Task: estimate the DFT-r2SCAN result for YScIr4 (F-43m).
Answer: interband ε2 at 3 eV 13 and interband ε2 at 5 eV 7.2

Task: estimate the DFT-r2SCAN result for IrIn2Sn (Cmcm).
Answer: interband ε2 at 0.5 eV 26, interband ε2 at 0.75 eV 37, interband ε2 at 1 eV 52, interband ε2 at 1.25 eV 37, interband ε2 at 1.5 eV 31 and interband ε2 at 2 eV 25

Task: estimate the DFT-r2SCAN result for Sr2CuAu4Zn3 (P-4m2).
Answer: interband ε2 at 0.5 eV 66, interband ε2 at 0.75 eV 33, interband ε2 at 1 eV 35, interband ε2 at 1.25 eV 27, interband ε2 at 1.5 eV 22 and interband ε2 at 2 eV 14

Task: estimate the DFT-r2SCAN result for Zr3InC2 (P6_3/mmc).
Answer: interband ε2 at 0.5 eV 36, interband ε2 at 0.75 eV 28, interband ε2 at 1 eV 21, interband ε2 at 1.25 eV 17, interband ε2 at 1.5 eV 18 and interband ε2 at 2 eV 19

Task: estimate the DFT-r2SCAN result for Li6Au5Cd (Immm).
Answer: interband ε2 at 0.5 eV 55, interband ε2 at 0.75 eV 26, interband ε2 at 1 eV 21, interband ε2 at 1.25 eV 23, interband ε2 at 1.5 eV 28 and interband ε2 at 2 eV 16

Task: estimate the DFT-r2SCAN result for ScGaAl (P6_3/mmc).
Answer: interband ε2 at 3 eV 19 and interband ε2 at 5 eV 9.7

Q: What does DFT-r2SCAN give for MoPt3 (Pmmn)?
A: The interband ε2 at 0.5 eV is 58, the interband ε2 at 0.75 eV is 56, the interband ε2 at 1 eV is 57, the interband ε2 at 1.25 eV is 51, the interband ε2 at 1.5 eV is 51 and the interband ε2 at 2 eV is 47.

Task: estimate the DFT-r2SCAN result for Ca2IrB10 (Pbam).
Answer: interband ε2 at 3 eV 7.4 and interband ε2 at 5 eV 6.0

Q: What does DFT-r2SCAN give for CaLaZnSn (F-43m)?
A: The interband ε2 at 3 eV is 8.9 and the interband ε2 at 5 eV is 5.3.

Q: What does DFT-r2SCAN give for Ca2Pd3AgGe4 (P-4m2)?
A: The interband ε2 at 3 eV is 3.8 and the interband ε2 at 5 eV is 6.7.

Q: What does DFT-r2SCAN give for filled β-manganese Mo3Co2N?
A: The interband ε2 at 0.5 eV is 98, the interband ε2 at 0.75 eV is 77, the interband ε2 at 1 eV is 64, the interband ε2 at 1.25 eV is 47, the interband ε2 at 1.5 eV is 43 and the interband ε2 at 2 eV is 37.

Task: estimate the DFT-r2SCAN result for YNi3Cu2 (P6/mmm).
Answer: interband ε2 at 3 eV 12 and interband ε2 at 5 eV 5.6

Task: estimate the DFT-r2SCAN result for Sc5Pd2 (Ibam).
Answer: interband ε2 at 0.5 eV 46, interband ε2 at 0.75 eV 33, interband ε2 at 1 eV 30, interband ε2 at 1.25 eV 29, interband ε2 at 1.5 eV 25 and interband ε2 at 2 eV 14

Task: estimate the DFT-r2SCAN result for Ca2ZrPt3Si4 (P-4m2).
Answer: interband ε2 at 0.5 eV 63, interband ε2 at 0.75 eV 45, interband ε2 at 1 eV 25, interband ε2 at 1.25 eV 22, interband ε2 at 1.5 eV 17 and interband ε2 at 2 eV 19

Task: estimate the DFT-r2SCAN result for YAu2Si (Pnma).
Answer: interband ε2 at 3 eV 15 and interband ε2 at 5 eV 7.5

Task: estimate the r2SCAN+rVV10 result for Ba2InGa2Sb4 (C2/m).
Answer: interband ε2 at 3 eV 15 and interband ε2 at 5 eV 7.6

Q: What does DFT-r2SCAN give for Ba2Ni9B6 (R-3c)?
A: The interband ε2 at 3 eV is 9.8 and the interband ε2 at 5 eV is 6.4.

Task: estimate the DFT-r2SCAN result for Y5Cu4Ag (P4/mmm).
Answer: interband ε2 at 0.5 eV 50, interband ε2 at 0.75 eV 50, interband ε2 at 1 eV 31, interband ε2 at 1.25 eV 13, interband ε2 at 1.5 eV 7.3 and interband ε2 at 2 eV 5.6

Task: estimate the DFT-r2SCAN result for BaRhIn4 (Pmma).
Answer: interband ε2 at 0.5 eV 33, interband ε2 at 0.75 eV 24, interband ε2 at 1 eV 28, interband ε2 at 1.25 eV 38, interband ε2 at 1.5 eV 36 and interband ε2 at 2 eV 24

Q: What does DFT-r2SCAN give for Mg4Sc3S8 (C2/m)?
A: The interband ε2 at 0.5 eV is 0.06, the interband ε2 at 0.75 eV is 0.03, the interband ε2 at 1 eV is 0.32, the interband ε2 at 1.25 eV is 0.48, the interband ε2 at 1.5 eV is 0.47 and the interband ε2 at 2 eV is 0.27.

Q: What does DFT-r2SCAN give for Y2ScIrGa3Ge2 (Amm2)?
A: The interband ε2 at 0.5 eV is 23, the interband ε2 at 0.75 eV is 7.5, the interband ε2 at 1 eV is 6.8, the interband ε2 at 1.25 eV is 13, the interband ε2 at 1.5 eV is 18 and the interband ε2 at 2 eV is 23.

Task: estimate the DFT-r2SCAN result for ordered ScGe0.5Si0.5 (P2_1/m).
Answer: interband ε2 at 0.5 eV 9.7, interband ε2 at 0.75 eV 23, interband ε2 at 1 eV 28, interband ε2 at 1.25 eV 16, interband ε2 at 1.5 eV 13 and interband ε2 at 2 eV 13

Task: estimate the DFT-r2SCAN result for MgCu2Au8 (C2/m).
Answer: interband ε2 at 3 eV 7.3 and interband ε2 at 5 eV 4.8

Task: estimate the DFT-r2SCAN result for Mg2Zn6Ga (P-3m1).
Answer: interband ε2 at 0.5 eV 89, interband ε2 at 0.75 eV 63, interband ε2 at 1 eV 79, interband ε2 at 1.25 eV 64, interband ε2 at 1.5 eV 72 and interband ε2 at 2 eV 39